{"compound": "amorphous InGaZnO4 with a low mass density of 4.75 g cm⁻³", "system": "Zn atom (bonded to 4 O; 2.87 Å from the defect) at an O vacancy holding one H (charge +1; as H on metal; the missing O was bonded to 2 In and 1 Zn; nearest metals In at 2.1 Å, Zn at 2.5 Å, In at 2.6 Å, Zn at 2.9 Å and Zn at 3.7 Å)", "method": "HSE06 on r2SCAN geometries", "remark": "such values missed their lab check; a learned potential made the glass", "quadrupole coupling C_Q of ⁶⁷Zn [MHz]": 38.4}
{"compound": "Al-doped rutile TiO2 with 2 Al replacing Ti and 1 O vacancy per 16 formula units", "system": "(101) film, biaxial strain ε = -2%, minimum-energy configuration among those sampled, P1", "method": "r2SCAN+rVV10", "remark": "not checked against measurements; the rutile cell can't hold a distortion that may lower it; for one orientation of the dopants", "strain energy relative to the stress-free cell [meV per formula unit]": 28.0, "mean in-plane stress (positive if tensile) [GPa]": -7.6}
{"compound": "m-HfO2", "system": "carbon–silicon defect pair (C_O–Si_Hf), charge -2, at a 4-fold site of O, C1 symmetry, local vibrational mode: the 2nd highest of 2, shared by the defect's Si and C", "method": "r²SCAN", "remark": "its lab check passed, but had no case like this; may lie within the host's longitudinal optical band", "isotope shift of the harmonic wavenumber (³⁰Si in place of ²⁸Si at the defect's Si) [cm-1]": -3.9, "isotope shift of the harmonic wavenumber (¹³C in place of ¹²C at the defect's C) [cm-1]": -21.1, "isotope shift of the harmonic wavenumber (¹⁸O in place of ¹⁶O at an O 2.77 Å from the defect's C) [cm-1]": -1.9}
{"compound": "imidazole adsorbed on amorphous Si3N4 with 4.3 NH2 and 4.3 NH per nm²", "system": "coverage 0.86 per nm², intact", "method": "rev-vdW-DF2//r2SCAN+rVV10", "remark": "not checked against measurements; one small patch, and a learned potential made the glass; the surface is metastable, as it has a lower form", "adsorption energy (negative if bound) [eV]": -0.90}
{"compound": "Zr:HfO2 in the monoclinic P21/c structure at 50% cation substitution, the dopants filling consecutive adjacent cation planes normal to the polar phase's c axis", "system": "relaxed lattice, Hf16Zr16O64 simulation cell", "method": "PBEsol", "mean static permittivity (at fixed strain)": 19.4, "lowest principal static permittivity (at fixed strain)": 15.9, "middle principal static permittivity (at fixed strain)": 20.1, "highest principal static permittivity (at fixed strain)": 22.2}
{"compound": "neutral aqueous hydrolysis of Si(OH)2F–OSiH3 (a cluster mimicking SiO2) at the Si–O bond", "system": "pure water, 3 explicit water molecules added, via the associative pathway", "method": "r2SCAN-D4/SMD//B3LYP-D4", "remark": "this method missed its lab check; in ωB97M-V/SMD it lies below a neighboring minimum, so is no barrier from that side", "Gibbs energy of the second transition state relative to the separated reactants (H transfer, 25 °C) [kJ/mol]": 34.0}
{"compound": "zincblende SiGe", "system": "vacancy–hydrogen defect pair (V_Si–H_i), an ordered alloy, charge -2, spin 1/2, about Cs symmetry, nucleus: Si with 4 Ge at 2.40 to 2.43 Å, 4.47 Å from the atom with the most spin, mean of 2 alike", "method": "HSE06", "remark": "rough, as it's sensitive to the k-mesh; the isotropic part lacks core polarization", "isotropic ²⁹Si hyperfine coupling a [MHz]": -8.50, "axial ²⁹Si hyperfine coupling b (A∥ = a + 2b) [MHz]": -1.57}
{"compound": "iridium thermal ALD on Ir(111), precursor IrH(PF3)4, second reactant NH3, third reactant H2", "system": "doses: 10 Pa for 2 s then 100 Pa for 10 s then 100 Pa for 10 s, with 5 s purges", "method": "a mean-field microkinetic model on optB88-vdW//rev-vdW-DF2 (worse than guessing on published processes)", "remark": "this model missed its lab check; no growth of Ir; that may be false, as this functional puts deposition too far uphill; not yet steady", "net Ir growth per cycle (100 °C) [atoms/nm²]": 0.0088}
{"compound": "SiH3OC(CH3)(CHC(CH3)(O))* → SiH2OC(CH3)(CHC(CH3)(O))* + H* on Rh(211)", "method": "harmonic transition-state theory on rev-vdW-DF2", "remark": "this method missed its lab check on barriers; it probably has a faster way to split; the saddle is mainly another motion than the bond's breaking", "log10 of the backward rate constant in s⁻¹ (300 °C, per site at unit coverages)": -5.6, "log10 of the reaction probability per collision from the gas (300 °C)": 0.0}
{"compound": "monoclinic Ga2O3", "system": "tantalum-for-gallium substitution, defect of charge +2 on the octahedral gallium site, ignoring scattering by free electrons and holes, mean over crystal directions", "method": "PBEsol (partly with r2SCAN force constants) + T-matrix and Boltzmann transport", "remark": "the same calculation in r2SCAN missed its lab check on dopants that give free carriers; the defect's scattering is probably a little low", "threshold defect concentration (lowering the lattice thermal conductivity at 300 K by 10%) [cm⁻³]": 2.3e+19, "threshold defect concentration (lowering the lattice thermal conductivity at 300 K by 50%) [cm⁻³]": 4.4e+20}
{"compound": "clean molybdenum (110) surface", "system": "tetrakis(dimethylamido)hafnium adsorbed on a full inhibitor layer of 3-hexyne (bound by hexyne → C6H9* + ½ H2; 3.3 per nm²), in-plane cell area 1.54 nm²", "method": "transition-state theory on optB88-vdW//r2SCAN+rVV10", "remark": "not checked against measurements; with estimated vibrations", "Arrhenius activation energy of molecular desorption (250 °C) [eV]": 0.80, "log10 of the rate constant of molecular desorption in s⁻¹ (150 °C)": 9.5, "log10 of the rate constant of molecular desorption in s⁻¹ (250 °C)": 11.4, "log10 of the rate constant of molecular desorption in s⁻¹ (350 °C)": 12.6}
{"compound": "*CH3CHC(O)CHCCHCHCH → *CH3CHC(O)CHCCHCHC + *H over Ru(0001)", "method": "harmonic transition-state theory on r2SCAN+rVV10//rev-vdW-DF2", "remark": "the same calculation in rev-vdW-DF2 missed its lab check on barriers", "log10 of the forward rate constant in s⁻¹ (200 °C)": 11.1, "log10 of the forward rate constant in s⁻¹ (300 °C)": 11.5, "log10 of the forward rate constant in s⁻¹ (400 °C)": 11.8, "log10 of the backward rate constant in s⁻¹ (300 °C, per site at unit coverages)": 7.4}
{"compound": "clean (110)-oriented RuAl surface", "system": "O atom (bonded to C, and to Ru of the surface; one of 2 alike) of intact adsorbed CO2, 1.00 nm⁻² coverage", "method": "RPBE ΔSCF on r2SCAN+rVV10 geometries", "remark": "not checked against measurements", "core-level O 1s binding-energy shift (relative to O bonded to C in gaseous CO2, after adding the adsorbate-free surface's work function) [eV]": -5.92}
{"compound": "(212) twin boundary in C11b MoSi2", "method": "r²SCAN", "remark": "not checked against measurements", "grain boundary energy [J/m²]": 2.104, "excess volume per area [Å]": 0.25}
{"compound": "fcc Ir(111) under a monolayer of hexagonal BN", "system": "surface area per cell: 102 Å²", "method": "r²SCAN", "remark": "not checked against measurements", "fraction of reflected electrons that keep their in-plane wavevector": 0.99, "fraction of electrons reflected into another band": 0.38}
{"compound": "OH⁺ + Al(OH) + 2e⁻ fragmentation channel of gas-phase Al(OH)2 under electron impact", "method": "ωB97M-V//ωB97X-D3(BJ)", "remark": "not checked against measurements", "thermochemical threshold energy at 0 K [eV]": 16.14}